Within vdW-DF-cx, the (110) facet of ordered CdS₀.₅Se₀.₅ (I4̄2d) (6.3-Å-thick slab) is found to have an electron affinity of 4.02 eV.
An atomically thin sheet of Sb₆S₄Te₅ was studied in HSE12 (remark: doubtful), where its electron affinity equals 4.21 eV.
Within TASK, a sheet of LiCrBr4 (P2/m) (3 layers) is found to have an electron affinity of 5.85 eV.
The (010) surface of Mg5CdS6 (C2/m) (11.1 Å film) was studied in HSE06, where its electron affinity equals 3.12 eV.
Within HSE06, the (112̄0) facet of YScCS (P6₃mc) (7.1-Å-thick slab) is found to have an electron affinity of 2.36 eV.
The (010) surface of Ba2CN2I2 (C2/m) (7.1 Å film) was studied in r2SCAN, where its electron affinity equals 1.41 eV.
Within HSEsol, the (112̄0) facet of In₅NP₂Sb₂ (R3m) (6.3-Å-thick slab) (remark: doubtful: this k-mesh is coarse for a metal) is found to have an electron affinity of 4.27 eV.
The (001) facet of ordered Ge₀.₄Si₀.₆ (C2/c) (hydrogen-terminated film, 9.3 Å thick) was studied in N12-SX, where its electron affinity equals 3.01 eV.
Within HSE06, the (100) facet of InGa₂As₃ (C2) (6.1-Å-thick slab) is found to have an electron affinity of 4.34 eV.
Within r2SCAN+D3(BJ), an atomically thin sheet of ordered WS₁.₅Te₀.₅ (remark: doubtful) is found to have an electron affinity of 4.31 eV.
The Cl_Au× defect in a sheet of AgAuCl₄ (silver tetrachloroaurate) (36 atoms/cell) was studied in r2SCAN, where its electron affinity equals 5.93 eV.
Within r2SCAN+rVV10, the (11-20) surface of SrIn2SnO6 (R-3) (11.1 Å film) is found to have an electron affinity of 4.43 eV.
Within r2SCAN, the (001) facet of GaVO₄ (gallium vanadate) (C2/m) (6.2-Å-thick slab) is found to have an electron affinity of 4.61 eV.
The (110) facet of Sr₅N₂S₂ (C2/m) (13.4-Å-thick slab) was studied in optB88-vdW, where its electron affinity equals 2.69 eV.
The (100) surface of GaAl4As5 (I-4m2) (6.0 Å film) was studied in PBEsol, where its electron affinity equals 5.10 eV.
The (100) facet of AgCuIn₂Se₄ (I4̄2m) (8.9-Å-thick slab) was studied in r2SCAN+D3(BJ), where its electron affinity equals 5.14 eV.
Within r2SCAN, a (100) film of TaAsO5 (about 10 Å thick (on the ordered crystal's own axes)) is found to have an electron affinity of 5.32 eV.
The (101) facet of Tl₂SeBr₆ (I4/m) (17.7-Å-thick slab) was studied in LDA, where its electron affinity equals 5.01 eV.
Within r2SCAN, the (010) surface of YbBr2 (Pbcn) (8.1 Å film) is found to have an electron affinity of 2.47 eV.
The (112̄0) facet of ordered Mg₀.₂₅Zn₀.₇₅S₀.₂₅Se₀.₇₅ (P3m1) (6.0-Å-thick slab) was studied in r2SCAN, where its electron affinity equals 3.23 eV.
Within r2SCAN, the (112̄0) facet of GdCuO₂ (R3̄m) (3.6-Å-thick slab) is found to have an electron affinity of 2.03 eV.
Within r2SCAN, the (112̄0) facet of Cd₂ZnS₂Te (P3m1) (10.4-Å-thick slab) is found to have an electron affinity of 3.99 eV.
The (010) surface of CdZn4Se4Te (Imm2) (8.2 Å film) was studied in LDA, where its electron affinity equals 4.11 eV.
Within EV93, the (010) surface of α-RuP4 (P21/c) (4.7 Å film) is found to have an electron affinity of 4.61 eV.